Calculated properties

crystal, case, theory, remark, result
bare Cu(110) substrate, "ordered monolayer of the thiol C10H5F17S (R-SH → RS* + ½ H2, R = 1H,1H,2H,2H-perfluorodecyl)", BEEF-vdW on rev-vdW-DF2 geometries, this kind of calculation missed its lab check; without the metal adatoms that real thiolates bind, "surface coverage that minimizes the energy per molecule (out of 2.79, 3.19 and 3.72) 3.72 molecules/nm²"
uncoated θ-TaN(0001) whose outermost layer is Ta, "ordered monolayer of the thiol C8H18S (R-SH → RS* + ½ H2, R = octyl)", BEEF-vdW on rev-vdW-DF2 geometries, this kind of calculation missed its lab check, "surface coverage that minimizes the energy per molecule (out of 3.84, 4.48 and 5.38) 3.84 molecules/nm²"
pristine (110) face of NiAl, "ordered monolayer of the thiol C11H25NS (R-SH → RS* + ½ H2, R = 11-aminoundecyl)", optB88-vdW on rev-vdW-DF2 geometries, this kind of calculation missed its lab check, packing density with the lower energy per molecule (3.46 vs. 4.33) 3.46 molecules/nm²
bare Ag(111), "ordered monolayer of the carboxylic acid C3H6O2 (R-COOH → RCOO* + ½ H2, R = ethyl)", r2SCAN+rVV10 on rev-vdW-DF2 geometries, this kind of calculation missed its lab check, "surface coverage that minimizes the energy per molecule (out of 3.97, 4.63 and 5.56) 5.56 molecules/nm²"
bare RuAl(110), "ordered monolayer of the alcohol C18H38O (R-OH → RO* + ½ H2, R = octadecyl)", BEEF-vdW on rev-vdW-DF2 geometries, this kind of calculation missed its lab check; r2SCAN+rVV10's magnetism here may be an artefact, "surface coverage that minimizes the energy per molecule (out of 3.19, 3.99 and 5.32) 3.99 molecules/nm²"
clean α-Al2O3(1-102) surface, "ordered monolayer of the alcohol C8H18O (R-OH → RO* + H*, R = octyl, H* on a surface anion)", rev-vdW-DF2, this kind of calculation missed its lab check, packing density with the lower energy per molecule (2.74 vs. 4.11) 4.11 molecules/nm²
bare wurtzite ZnO(10-10), "ordered monolayer of the phosphonic acid C11H25O3P (R-PO(OH)2 → RPO3H* + H*, R = undecyl, H* on a surface anion)", optB88-vdW on rev-vdW-DF2 geometries, "this kind of calculation missed its lab check; at one density or more, a proton has passed between the heads, so the equation gives their average form; at one density or more, protons moved, so the layer isn't quite the equation's product", "surface coverage that minimizes the energy per molecule (out of 2.39, 2.98 and 3.98) 2.98 molecules/nm²"
"hydroxylated monoclinic ZrO2(-111), with 4.5 bridging OH per nm²", "ordered monolayer of the silanetriol C4H12O3Si (O-H* + R-Si(OH)3 → O-Si(OH)2R* + H2O, R = butyl)", rev-vdW-DF2, "this kind of calculation missed its lab check; the silanes aren't cross-linked; at one density or more, includes a rearrangement of the surface; at one density or more, protons moved, so the layer isn't quite the equation's product", packing density with the lower energy per molecule (2.25 vs. 4.51) 2.25 molecules/nm²
bare Pt(111) substrate, "ordered monolayer of the amine C6H7N (R-NH2 → RNH2*, R = phenyl)", r2SCAN+rVV10 on rev-vdW-DF2 geometries, "this kind of calculation missed its lab check; at one density or more, not every molecule is bonded to the surface", "surface coverage that minimizes the energy per molecule (out of 3.75, 4.28 and 5) 3.75 molecules/nm²"
"bare WC(0001), ending in W", "ordered monolayer of the carboxylic acid C13H26O2 (R-COOH → RCOO* + ½ H2, R = dodecyl)", rev-vdW-DF2, "this kind of calculation missed its lab check; at one density or more, a carboxylate has bent over, and binds through its carbon too", "surface coverage that minimizes the energy per molecule (out of 3.9, 4.55 and 5.47) 5.47 molecules/nm²"
adsorbate-free rutile-type SnO2(110), "ordered monolayer of the phosphonic acid C6H2F5O3P (R-PO(OH)2 → RPO3H* + H*, R = pentafluorophenyl, H* on a surface anion)", BEEF-vdW on rev-vdW-DF2 geometries, "this kind of calculation missed its lab check; sensitive to the slab's thickness; at one density or more, protons moved, so the layer isn't quite the equation's product", "surface coverage that minimizes the energy per molecule (out of 1.86, 2.33 and 3.11) 1.86 molecules/nm²"
bare Ir(111) substrate, "ordered monolayer of the amine C6H7N (R-NH2 → RNH2*, R = phenyl)", r2SCAN+rVV10 on rev-vdW-DF2 geometries, "this kind of calculation missed its lab check; at one density or more, not every molecule is bonded to the surface", "surface coverage that minimizes the energy per molecule (out of 3.93, 4.49 and 5.24) 3.93 molecules/nm²"
pristine (100) face of TiN, "ordered monolayer of the sulfonic acid C6H6O3S (R-SO3H → RSO3* + ½ H2, R = phenyl)", r2SCAN+rVV10 on rev-vdW-DF2 geometries, this kind of calculation missed its lab check, "surface coverage that minimizes the energy per molecule (out of 3.2, 3.74 and 4.48) 3.20 molecules/nm²"
"Si(111), with one OH on each top Si atom", "ordered monolayer of the aminosilane C22H49NSi (O-H* + R-SiMe2(NMe2) → O-SiMe2R* + HNMe2, R = octadecyl)", rev-vdW-DF2, this kind of calculation missed its lab check, "surface coverage that minimizes the energy per molecule (out of 2.23, 2.61 and 3.13) 2.61 molecules/nm²"
"bare CoSi2(111), ending in a Si-Co-Si trilayer", "ordered monolayer of the thiol C6H6S (R-SH → RS* + ½ H2, R = phenyl)", BEEF-vdW on rev-vdW-DF2 geometries, this kind of calculation missed its lab check, packing density with the lower energy per molecule (3.28 vs. 4.1) 3.28 molecules/nm²
bare AlN(10-10), "ordered monolayer of the thiol C7H8S (R-SH → RS* + H*, R = benzyl, H* on a surface anion)", r2SCAN+rVV10 on rev-vdW-DF2 geometries, this kind of calculation missed its lab check, "surface coverage that minimizes the energy per molecule (out of 2.59, 3.24 and 4.32) 2.59 molecules/nm²"
pristine (100) face of MgO, "ordered monolayer of the sulfonic acid C10H5F17O3S (R-SO3H → RSO3* + H*, R = 1H,1H,2H,2H-perfluorodecyl, H* on a surface anion)", rev-vdW-DF2, this kind of calculation missed its lab check, "surface coverage that minimizes the energy per molecule (out of 2.84, 3.25 and 3.79) 3.79 molecules/nm²"